B8N3P4As (space group No. 25), Ge_B (site 1 of 6), 1 out of 32 by r2SCAN => total spin moment m_s of the cell 1 μB, largest local magnetic moment (spin contribution) 0.171 μB
In2Zn3Se6 (space group No. 146), Zr_In (site 2 of 2), 1 out of 6 by r2SCAN (remark: doubtful: the moment doesn't fit the electron count, so bands are partly filled on this k-mesh) => total spin moment m_s of the cell 0.875 μB, largest local magnetic moment (spin contribution) 0.374 μB
Pt2Sn2TiSe10 (space group No. 156), Sb_Pt (site 1 of 2), 1 out of 6 by GAM (remark: doubtful) => total spin moment m_s of the cell 0.437 μB, largest local magnetic moment (spin contribution) 0.053 μB
C15 Co2Ti, Cd_Co, 1 out of 16 by HSE06 (remark: doubtful) => total spin moment m_s of the cell 13.26 μB, largest local magnetic moment (spin contribution) 1.729 μB
Cs2VF6 (space group Fm-3m), Fe substituting for V, 1 in 4 by PBEsol => total spin moment m_s of the cell 7 μB, largest local magnetic moment (spin contribution) 4.016 μB
NaH4AsO5 (space group No. 11), N_O (next to 1 As and 3 H), doped with 5% nitrogen by r²SCAN+SOC => total spin moment m_s of the cell 0.962 μB, max. abs. orbital moment on a single atom 0.001 μB
ThS2 (space group No. 225), neutral Vac_Th, 48-site supercell by r2SCAN => total spin moment m_s of the cell 4 μB, largest local magnetic moment (spin contribution) 0.365 μB
ordered In0.5Al0.5As0.5Sb0.5 (space group No. 156), Mg_In (next to 1 As and 3 Sb), 1 out of 8 by HSE06 (remark: doubtful) => total spin moment m_s of the cell 0.000 μB, largest local magnetic moment (spin contribution) 0.000 μB
melilite-type CuBa2Ge2O7, F_O (next to 2 Ge), 1 out of 28 by PBEsol => total spin moment m_s of the cell 3 μB, largest local magnetic moment (spin contribution) 0.496 μB
ordered Ga0.4Al0.6P (space group No. 119), Ge_P (site 1 of 3), 1 out of 25 by PBEsol (remark: doubtful) => total spin moment m_s of the cell 0.208 μB, largest local magnetic moment (spin contribution) 0.030 μB
Al4GaInSb6 (space group No. 6), neutral Vac_Ga, 48-site supercell by PBEsol (remark: doubtful) => total spin moment m_s of the cell 0.122 μB, largest local magnetic moment (spin contribution) 0.021 μB
BiTaNa2O6 (space group No. 146), Ge_Bi, 1 out of 4 by r²SCAN+rVV10 => total spin moment m_s of the cell 0.999 μB, largest local magnetic moment (spin contribution) 0.110 μB